a mean-field microkinetic model on rev-vdW-DF2 (worse than guessing on published processes) predicts that thermal Ru ALD on Ru(0001) using (ethylbenzene)(1,3-butadiene)Ru(0) and NH3 (doses: 10 Pa for 2 s then 100 Pa for 10 s, with 5 s purges, PhEt: ethylbenzene) (remark: this model missed its lab check; the precursor already loosens a ligand as it lands; the model has no sink for the precursor's carbon, so any that stays limits growth; no growth of Ru, with solid C favoured; that may be false, as this functional puts deposition too far uphill; may be a numerical spike) has a net Ru growth per cycle (300 °C) of 0.00 atoms/nm².
a mean-field microkinetic model on RPBE//rev-vdW-DF2 (worse than guessing on published processes) gives RuSi thermal ALD (Ru(CO)5/purge/SiH3CH3/purge) on RuSi(110) (CsCl-type, Ru/Si-terminated) (doses: 10 Pa for 2 s then 100 Pa for 10 s, with 5 s purges) (remark: this model missed its lab check; growth from the precursor alone may be false; the model has no sink for the precursor's carbon, so any that stays limits growth; saturation is unsure, as dense layers rebuild the surface; unlimited, CVD-like growth from an endless supply of gas, off the film's composition, with solid C favoured) a net Ru growth per cycle (400 °C) of 0.56 atoms/nm² and a net Si growth per cycle (400 °C) of 0.84 atoms/nm².